Simulation summary

According to r2SCAN meta-GGA, the 193Ir Mössbauer spectrum of FeIrAs4 (space group P2/m) has an isomer shift against Ir metal (Ir) of -0.38 mm/s. At the r2SCAN meta-GGA level, recoil-free γ-ray resonance absorption by iridium-193 in Y₃Mg₃Ir₂Al (space group P6̄2m, #189) shows an isomer shift against Ir metal (Ir) of 1.87 mm/s. At the r2SCAN meta-GGA level, recoil-free γ-ray resonance absorption by iridium-193 in Hf₂Ir₂Sn (space group P4/mbm, #127) shows an isomer shift against Ir metal (Ir) of 1.25 mm/s. At the r2SCAN meta-GGA level, the 193Ir Mössbauer spectrum of LaIrGa4 (space group Cmcm) shows an isomer shift against Ir metal (Ir) of 0.43 mm/s. At the r2SCAN meta-GGA level, recoil-free γ-ray resonance absorption by iridium-193 in Ca₂NpIr₃ (space group R3̄m, #166) shows an isomer shift against Ir metal (Ir) of 1.30 mm/s. At the r2SCAN meta-GGA level, the 193Ir Mössbauer spectrum of La5Ir2Au2 (space group Cmce) shows an isomer shift against Ir metal (Ir) of 2.48 mm/s. At the r2SCAN meta-GGA level, the 193Ir Mössbauer spectrum of Mg2RhIrO8 (space group Cmmm) shows an isomer shift against Ir metal (Ir) of 1.52 mm/s. According to r2SCAN meta-GGA, recoil-free γ-ray resonance absorption by iridium-193 in Zr₃MnCo₇Ir (space group R3m, #160) has an isomer shift against Ir metal (Ir) of 1.59 mm/s. At the r2SCAN meta-GGA level, the 193Ir Mössbauer spectrum of RbLi6IrO6 (space group R-3m) shows an isomer shift against Ir metal (Ir) of -0.14 mm/s. At the r2SCAN meta-GGA level, recoil-free γ-ray resonance absorption by iridium-193 in Ti₂IrAl₃ (space group P6₃/mmc, #194) shows an isomer shift against Ir metal (Ir) of 0.65 mm/s. According to r2SCAN meta-GGA, recoil-free γ-ray resonance absorption by iridium-193 in VCoIrAl (space group F4̄3m, #216) has an isomer shift against Ir metal (Ir) of 1.29 mm/s and a quadrupole splitting (Ir) of 0.00 mm/s. According to r2SCAN meta-GGA, recoil-free γ-ray resonance absorption by iridium-193 in TiIrCuSn (space group F4̄3m, #216) has an isomer shift against Ir metal (Ir) of 0.40 mm/s and a quadrupole splitting (Ir) of 0.00 mm/s. According to r2SCAN meta-GGA, recoil-free γ-ray resonance absorption by iridium-193 in Mg₂Ir (space group Cmcm, #63) has an isomer shift against Ir metal (Ir) of 0.06 mm/s. According to r²SCAN+rVV10, recoil-free γ-ray resonance absorption by iridium-193 in Ba₃IrZn (space group P2₁/m, #11) has an isomer shift against Ir metal (Ir) of 2.38 mm/s. According to r2SCAN meta-GGA, recoil-free γ-ray resonance absorption by iridium-193 in Fe₄Ni₇Ir (space group P1̄, #2) has an isomer shift against Ir metal (Ir) of 0.99 mm/s. At the r²SCAN+rVV10 level, recoil-free γ-ray resonance absorption by iridium-193 in LiTl₂IrCl₆ (space group P3̄m1, #164) shows an isomer shift against Ir metal (Ir) of -1.92 mm/s.